Simulation summary

Task: estimate the GGA-PBEsol result for a neutral V_Ga center (site 2 of 5) in tetragonal Sr-Mg-Ga compound Sr2MgGa7 [P-4m2] (30-site supercell, all Δμ = 0 relative to the elemental phases) (remark: doubtful: it relaxed to a cell whose proportions differ from the given one's by over 8%).
Answer: defect formation energy 0.9 eV

Task: estimate the r²SCAN result for a neutral V_Rh center in hexagonal strontium rhodium nitride Sr3RhN3 [P63/m] (28-site supercell, all Δμ = 0 relative to the elemental phases).
Answer: defect formation energy 3.7 eV

Task: estimate the r²SCAN result for a neutral V_Pd center in cubic Sc-Hf-Pt-Pd compound ScHfPtPd [F-43m] (32-site supercell, all Δμ = 0 relative to the elemental phases).
Answer: defect formation energy 1.8 eV

Q: What does PET-OMAD-S (machine-learned potential) give for a neutral V_Ga center (site 2 of 4) in monoclinic Ga4AlAsSb4 [Cm] (30-site supercell, all Δμ = 0 relative to the elemental phases)?
A: The defect formation energy is 2.2 eV.

Q: What does r²SCAN+SOC give for a neutral Se interstitial in Pd3Se2 [R32] (45-atom cell, Pd-rich) (remark: doubtful: it includes the strain energy of another functional's geometry)?
A: The defect formation energy is 2.7 eV.

Q: What does GGA-PBEsol give for a neutral Pb vacancy (site 6 of 7) in Pb7S4Se3 [Cm] (42-atom cell, from the pure elements)?
A: The defect formation energy is 2.1 eV.

Task: estimate the optB88-vdW result for a neutral Cu_Al center (site 1 of 5) in rhombohedral Ti-Cu-Al compound TiCuAl5 [R3m] (28-site supercell, all Δμ = 0 relative to the elemental phases) (remark: doubtful: it includes the strain energy of another functional's geometry).
Answer: defect formation energy -0.1 eV

Task: estimate the GGA-PBEsol result for a neutral V_Pd center in tetragonal Mg-Pd-Zn-Ga compound MgPd4Zn2Ga [P4/mmm] (32-site supercell, all Δμ = 0 relative to the elemental phases).
Answer: defect formation energy 1.8 eV

Task: estimate the SevenNet-l3i5+D3(BJ) (machine-learned potential) result for a neutral La vacancy in LaHfNO2 [I212121] (30-atom cell, from the pure elements).
Answer: defect formation energy 9.0 eV

Q: What does HSE give for a neutral O_i center in hexagonal Sc-Pd-Sn compound ScPd6Sn2 [P-62m] (27-site supercell, all Δμ = 0 relative to the elemental phases) (remark: doubtful: it includes the strain energy of another functional's geometry)?
A: The defect formation energy is -1.1 eV.

Q: What does PET-OMat-S+D3(BJ) (machine-learned potential) give for a neutral Br_i center in trigonal La2GeBr2 [P-3m1] (35-site supercell, all Δμ = 0 relative to the elemental phases)?
A: The defect formation energy is -1.0 eV.

Q: What does r²SCAN give for a neutral S vacancy (next to 4 Mo) in Chevrel-phase YMo6S8 [R-3] (30-atom cell, from the pure elements)?
A: The defect formation energy is 3.7 eV.

Task: estimate the r²SCAN+SOC result for a neutral V_Sc center (8-fold site) in rhombohedral Sc-Ir-Pt-Zn compound Sc4IrPt2Zn [R-3m] (32-site supercell, all Δμ = 0 relative to the elemental phases) (remark: doubtful: it includes the strain energy of another functional's geometry).
Answer: defect formation energy 1.7 eV

Q: What does rVV10 give for a neutral Hf_Pt center in trigonal hafnium platinum sulfide Hf2PtS6 [P-3m1] (36-site supercell, all Δμ = 0 relative to the elemental phases)?
A: The defect formation energy is -2.8 eV.

Q: What does PET-OMat-S (machine-learned potential) give for a neutral V_In center in trigonal In-Au-Cu-Bi compound InAuCuBi [P3m1] (36-site supercell, all Δμ = 0 relative to the elemental phases)?
A: The defect formation energy is 1.1 eV.

Task: estimate the TPSS result for a neutral V_Mg center in rhombohedral Mg-Ru-Ga compound Mg2RuGa3 [R-3m] (24-site supercell, all Δμ = 0 relative to the elemental phases) (remark: doubtful: it includes the strain energy of another functional's geometry).
Answer: defect formation energy 1.5 eV